Compound  Symmetry  Case  Functional  Remark  Result
the reaction RuCl2(CO)3* → RuCl2(CO)2* + CO* on Al-terminated RuAl(100) precovered with 13.0 H per nm²  -  1.07 nm² cell  harmonic transition-state theory on r2SCAN+rVV10//rev-vdW-DF2  the same calculation in rev-vdW-DF2 missed its lab check on clean surfaces' barriers; the barrier may be too high, as the path starts above the reactants' lowest state; the layer rearranges into a higher form than its reference, and a lower one may exist; any barrier to entering the layer is left out; may be too fast, as any rise to the separated fragments isn't counted  log10 of the reaction probability per collision from the gas (300 °C, if the layer doesn't block it) 0.0
antiferrodistortive strontium titanate  -  defect pair of hydrogen in an interstitial position and titanium-site aluminum, charge +1, spin 1/2, about C1 symmetry, nucleus: Sr with 1 H at 2.44 Å and 11 O at 2.54 to 2.87 Å, 2.85 Å from the atom with the most spin  HSE06  some of the distortion may be the host's own; the isotropic part lacks core polarization  isotropic ⁸⁷Sr hyperfine coupling a 4.97 MHz; axial ⁸⁷Sr hyperfine coupling b (A∥ = a + 2b) 0.38 MHz
amorphous In-Ga-Zn oxide (In:Ga:Zn = 3:2:1)  -  Zn atom (bonded to 4 O; 3.49 Å from the defect) at an O vacancy holding one H (charge -1; as H on metal; the missing O was bonded to 1 In, 1 Ga and 2 Zn; nearest metals Ga at 1.8 Å, Zn at 1.8 Å, In at 2.4 Å, Zn at 2.4 Å and Ga at 2.6 Å)  LAK on r2SCAN geometries  such values missed their lab check; a learned potential made the glass; it may ionize in a larger cell; metals trap two of the electrons, and in HSE06 such forms are almost never as stable as charge +1; the sign means little, as η is near 1  quadrupole coupling C_Q of ⁶⁷Zn -25.8 MHz
alpha-quartz silica  -  defect pair of silicon-site germanium and silicon-site gallium, charge 0, spin 1/2, about C1 symmetry, nucleus: Si with 4 O at 1.60 to 1.62 Å, 3.97 Å from the atom with the most spin  PBEsol on HSE06 geometries  HSE06, which gave the structure, may spread the hole too far; the isotropic part lacks core polarization  isotropic ²⁹Si hyperfine coupling a 7.54 MHz; axial ²⁹Si hyperfine coupling b (A∥ = a + 2b) -0.47 MHz
Si(CF₃)(OH)₂-OSiH₃ cluster (modelling a low-k film or a silane monolayer) undergoing Si-O bond cleavage by HF₂⁻ in water  -  3 further explicit waters, etchant at 1 mol/L, associative path  ωB97M-V/SMD//B3LYP-D4  this method missed its lab check  Gibbs energy of the reactant complex relative to the separated reactants (25 °C) 3.5 kJ/mol; Gibbs energy of the first transition state relative to the separated reactants (Si-F forms, 25 °C) 10.9 kJ/mol; Gibbs energy of the first intermediate relative to the separated reactants (adduct, 25 °C) -18.5 kJ/mol; Gibbs energy of the second intermediate relative to the separated reactants (adduct, 25 °C) 8.9 kJ/mol; Gibbs energy of the third transition state relative to the separated reactants (Si-O breaks, 25 °C) 13.6 kJ/mol; Gibbs energy of the product complex relative to the separated reactants (25 °C) -30.3 kJ/mol
GeS₂ glass  -  reaction Ge-S + HCl → Ge-Cl + H-S of one molecule with one Ge-S bond, mean over 3 typical bonds  PBE0-D3(BJ) on r2SCAN+rVV10 geometries  barely checked against measurements; a learned potential made the glass; probably about 0.2 eV too low, to judge by coupled cluster on molecules; at some sites a higher saddle may lie on the way  transition-state energy (relative to the free gas and the empty glass) 1.03 eV; activation barrier (from the molecule's lowest state beside the bond) 1.24 eV
osmium  P6₃/mmc, #194  solute In atoms  optB86b-vdW on r2SCAN geometries  the same calculation in r2SCAN missed its lab check on differences between solutes  equilibrium activation energy of diffusion by vacancies, from its most stable site 5.76 eV
the reactant complex of the gas-phase ligand exchange TiH2Cl2 + BH3 → TiH3Cl + BH2Cl  -  singlet  ωB97X-D3(BJ)  -  entropy at 298 K and 1 bar relative to the separated reactants -147.8 J/(mol K); Ti-B distance (additional bond between the two reactants) 2.11 Å; Ti-B Mayer bond order (additional bond between the two reactants) 0.65; Ti-H distance (additional bond between the two reactants) 1.96 Å; Ti-H Mayer bond order (additional bond between the two reactants) 0.27; H-B distance (additional bond between the two reactants) 1.25 Å
wurtzite gallium nitride  -  defect pair of gallium-site magnesium and gallium-site aluminum, charge 0, spin 1/2, about C1 symmetry, nucleus: Ga with 4 N at 1.91 to 1.96 Å, 5.0 Å from the atom with the most spin  HSE06  may not be the lowest state of this charge; not fully relaxed; the cell is far too small for this state; the isotropic part lacks core polarization  isotropic ⁶⁹Ga hyperfine coupling a -29.4 MHz; axial ⁶⁹Ga hyperfine coupling b (A∥ = a + 2b) 1.63 MHz
the reaction SiHCH3* → CH3* + SiH* on Mo/Si-terminated tetragonal MoSi2(110)  -  -  harmonic transition-state theory on rev-vdW-DF2  this method missed its lab check on barriers  log10 of the forward rate constant in s⁻¹ (200 °C) 1.8; log10 of the forward rate constant in s⁻¹ (300 °C) 3.7; log10 of the forward rate constant in s⁻¹ (400 °C) 5.1; log10 of the backward rate constant in s⁻¹ (300 °C, per site at unit coverages) 9.2
2H-aluminum nitride  -  defect pair of aluminum-site zirconium and aluminum-site scandium, in its lowest form at each charge  DD-r2SCAN  not checked against measurements  relaxation volume (charge 0) 17.3 Å³; slope of the formation energy with tensile biaxial strain in the (001) plane (charge 0) -399 meV/%; slope of the formation energy with tensile strain under uniaxial stress along [100] (charge 0, minimum over orientations) -163 meV/%; slope of the formation energy with tensile strain under uniaxial stress along [100] (charge 0, maximum over orientations) -117 meV/%
V_O–H complex, with one H inside the vacancy, in a-InGaSnZnO (In:Ga:Sn:Zn = 2:1:1:2)  -  -  HSE06  a learned potential made the glass; not checked against measurements  standard deviation over sites of the lowest single-hop barrier (charge +1, H moves among the metals) 0.60 eV
clean Mo(110) surface  -  surface Mo atom (bonded to 10 Mo, and to Cl of the adsorbate; level with the adsorbate-free surface's top heavy atom; one of 4 alike) beside reacted AlMeCl2 (split into CH3Al (on Mo) and 2 × Cl (on Mo)), coverage 0.89 per nm²  RPBE ΔSCF on r2SCAN+rVV10 geometries  its lab check passed, but had no case like this; other products may be lower  core-level Mo 3d5/2 binding energy (from the Fermi level, calibrated to one measured line) 227.72 eV; core-level Mo 3d5/2 binding-energy shift (relative to the substrate's own line) -0.17 eV
bare wurtzite ZnO(10-10)  -  ordered monolayer of the amine C12H27N (R-NH2 → RNH2*, R = dodecyl), 3.98 molecules per nm², 2 per cell  BEEF-vdW on rev-vdW-DF2 geometries  this kind of calculation missed its lab check; such changes were mostly too negative  change in work function on coating (the step in the vacuum level, with no band bending) -2.42 eV
CHCCCHCHO/Rh(100)  -  -  rev-vdW-DF2  -  net Bader charge on the adsorbate -0.78 e; work function change on adsorption (one adsorbate per 1.16 nm²) -0.48 eV; highest harmonic wavenumber of the adsorbate 3046 cm-1
(100)-oriented LiF surface  -  reaction Li(THF)* + F* → Li vacancy + LiF(THF)(g) at a top Li atom (originally bonded to 5 F), 1.18 nm² cell  RPBE//r2SCAN+rVV10  not checked against measurements  desorption energy of the etch product 2.41 eV
Si(001)–Si₂N₂O interface  -  Si atom (bonded to 1 F at 1.57 Å, 1 O at 1.66 Å and 2 N at 1.69 to 1.74 Å; bonded to the added F; 3.4 Å into the amorphous Si2N2O from the interface) at a Si dangling bond (backed by two N and one O) with added F (charge 0; 3.2 Å into the amorphous Si2N2O from the interface) in a stack  r2SCAN ΔSCF on HSE06 geometries  atoms' shifts narrowly missed their lab check; one small model of the interface; the frozen core made Si's shifts 12% too large in test molecules  core-level Si 2p binding-energy shift (relative to the same atom without the defect) 1.13 eV
interstitial H near the interface of SiO2 on the polar faces of 4H-SiC (model 3)  -  3.1 Å into the amorphous SiO2 from interface 1, the Si face, (0001), of 4H-SiC against SiO2, bonded to 1 O at charge +1, bonded to 1 Si at charge -1  HSE06  one site in one model; its rebonding leaves an atom further out short of a bond; the defect moves or rebonds away from this site; this method missed its lab check  isotropic Si-29 hyperfine coupling of the atom with the most spin (charge state 0) -582.0 MHz
the reaction AlHCl* → AlH* + Cl* on Al-terminated Ni2Al3(10-11)  -  -  rev-vdW-DF2  this method missed its lab check  activation barrier from the adsorbed reactant 0.23 eV
amorphous Ga-Zn mixed oxide with a molar Ga-to-Zn ratio of 1:1  -  Zn atom (neighbours O at 1.94, 1.98, 2.13 and 2.14 Å; nearest metal Zn at 2.65 Å; 5.09 Å from the defect) at an O vacancy holding one H (charge 0; as H on metal; the missing O was bonded to 2 Ga and 1 Zn; nearest metals Ga at 1.9 Å, Ga at 2.0 Å, Zn at 3.4 Å, Ga at 3.7 Å and Ga at 3.7 Å)  HSE06 on r2SCAN geometries  not checked against measurements; a learned potential made the glass; the isotropic part lacks core polarization; this form is never the stable one in HSE06  isotropic ⁶⁷Zn hyperfine coupling 120 MHz; principal ⁶⁷Zn hyperfine value (smallest in size) 111 MHz; principal ⁶⁷Zn hyperfine value (middle in size) 114 MHz; principal ⁶⁷Zn hyperfine value (largest in size) 134 MHz
MgZn₇Se₈  F4̄3m, #216  selenium-site sulfur, an ordered alloy, on the 16e site with 3 Zn + 1 Mg neighbours at a mean 2.47 Å, in the growth that favours it most, with chemical potentials relative to the elements of -2.11 eV for S and -1.7 eV for Se  r2SCAN with HSE06 band edges  not checked against measurements  formation energy with Fermi level at valence band top (charge 0) 0.14 eV; formation energy with Fermi level in mid gap 0.14 eV
the gas-phase protolysis WCl6 + (CH3)3CNH2 → W((CH3)3CNH)Cl5 + HCl  -  -  transition-state theory with Eckart tunneling on PW6B95-D3(BJ)//ωB97X-D3(BJ)  the same calculation in ωB97M-V missed its lab check on rates  log10 of the rate constant in cm³ molecule⁻¹ s⁻¹ (100 °C, high-pressure limit) -27.4; log10 of the rate constant in cm³ molecule⁻¹ s⁻¹ (200 °C, high-pressure limit) -24.8; log10 of the rate constant in cm³ molecule⁻¹ s⁻¹ (300 °C, high-pressure limit) -23.1; log10 of the rate constant in cm³ molecule⁻¹ s⁻¹ (400 °C, high-pressure limit) -21.9
diamond-cubic germanium  -  substitutional tellurium impurity, neutral, 1e20 defects/cm³  PBEsol (partly with r2SCAN force constants) + T-matrix and Boltzmann transport  the same calculation in r2SCAN missed its lab check; from a small supercell, whose images affect the defect strongly; the host's gap nearly or wholly closes in this functional; the force constants are rough  mean phonon-defect scattering rate from the mass change alone (0.5 THz) 0.0084 ns⁻¹; mean phonon-defect scattering rate from the mass change alone (1 THz) 0.18 ns⁻¹; mean phonon-defect scattering rate from the mass change alone (1.5 THz) 2.6 ns⁻¹; mean phonon-defect scattering rate from the mass change alone (2 THz) 16 ns⁻¹; mean phonon-defect scattering rate from the mass change alone (3 THz) 9.3 ns⁻¹; mean phonon-defect scattering rate from the mass change alone (4 THz) 4.0 ns⁻¹
SiMe3Cl adsorbed on fluorinated α-Al2O3(0001), with 5.1 terminal F and 5.1 bridging F per nm²  -  coverage 0.73 per nm², intact  HSE06-D3//r2SCAN+rVV10  not checked against measurements  adsorption energy (negative if bound) -0.86 eV